Formula	Symmetry	System	Method	Remark	Result
CuCo2Ni	Pmm2	-	DFT (PBEsol)	-	magnetic moment 1.0 μB per atom
ordered MoS0.5Se1.5	Pmn2_1	-2.4% biaxial strain in the (001) plane, other dimensions held	rev-vdW-DF2	-	computed smallest direct gap 1.013 eV
S1 Se1 Zr1	-	two-dimensional (2D) nanosheet	LAK	doubtful	electron affinity 5.1 eV
Ge1 O6 Si2	C2	+1% biaxial strain in the (001) plane	HSE06@PBE	-	computed band gap 6.5 eV
Br1 Cl5 Rb1 Tl5	Pmmm	-0.8% biaxial strain in the (001) plane	PET-OMat-S (machine-learned potential)	-	energy relative to the unstrained cell 0.377 meV/atom; mean in-plane stress, positive in tension -0.214 GPa
ordered PbSe0.5Te0.5	Pmn2_1	-	rev-vdW-DF2	-	volume 32 Å³ per atom
Al8AsPSb6	Amm2	+5.4% shear strain between [001] and [100]	hybrid DFT (HSE06)	-	computed band gap 1.4 eV
Pb1 Se1 Sn1 Te1	P4/mmm	+1.2% shear strain between [110] and [001]	PET-MAD-S 1.6 (machine-learned potential)	-	energy relative to the unstrained cell 0.129 meV/atom; shear stress 0.122 GPa
ZrNbO4	P-4m2	+1.5% biaxial strain in the (001) plane	DFT (r2SCAN)	-	mean in-plane stress, positive in tension 8.658 GPa
ordered W0.5Mo0.5Se2	P-6m2	+0.5% biaxial strain in the (0001) plane	PBE+D3(BJ)	-	strain normal to the (0001) plane -0.197 %
Bi3 Ni4 Sb1	P-6m2	-3% uniaxial strain along [1-100]	DFT (PBEsol)	-	density of states within about 0.2 eV of the Fermi level 0.599 states/eV per atom; energy relative to the unstrained cell 5.205 meV/atom; uniaxial stress, positive in tension -3.011 GPa
Fe3 Mo5 Zr4	C2/m	-1% uniaxial strain along [010]	PET-OMat-S (machine-learned potential)	-	volume 17 Å³ per atom
In4As3Sb	Amm2	-	DFT (PBEsol)	-	bulk modulus 51 GPa
Li4Cl3Br	C2/m	-	GW (G₀W₀@PBEsol)	-	computed band gap 8.0 eV
Ge3N4 (germanium(IV) nitride)	P31c	at 4 GPa	r2SCAN+D3(BJ)	-	volume 12 Å³ per atom
SiO2	P6222	+2% biaxial strain in the (0001) plane, other dimensions held	DFT (PBEsol)	-	energy relative to the unstrained cell 9.424 meV/atom; mean in-plane stress, positive in tension 5.433 GPa
Au1 La1	Cmcm	-	DFT (PBEsol)	-	density of states within about 0.2 eV of the Fermi level 0.726 states/eV per atom; mean Fermi velocity 4.386 10⁵ m/s
Ag2 Ni1 Sn1	Pmm2	-	SevenNet-0 (machine-learned potential)	-	formation energy 0.0 eV per atom
TiMnSi	Pnma	-	DFT (PBE)	-	magnetic moment 0.5 μB per atom
WS2	P63/mmc	on the lattice of WSe2	r2SCAN+rVV10	-	lowest optical phonon at the zone centre (negative if imaginary) 13.57 cm⁻¹
Al2 O6 Sr1 Zr1	R32	-	SCAN	-	volume 10 Å³ per atom
GaAlP2	P3m1	+2% uniaxial strain along [1-100]	DFT (PBE)	-	volume 21 Å³ per atom
FePtNi6	P4/mmm	+1% uniaxial strain along [100]	DFT (PBEsol)	-	lattice constant c 7.037 Å; density 11.22 g/cm³; mean distance to the nearest neighbour 2.460 Å; shortest distance from Pt to its first shell of neighbours 2.519 Å; longest distance from Pt to its first shell of neighbours 2.564 Å; mean transverse strain -0.364 %
LaLuO3 (lanthanum lutetium oxide)	P2_1/m	-	DFT (PBE)	without LO-TO splitting	highest zone-center phonon 540 cm⁻¹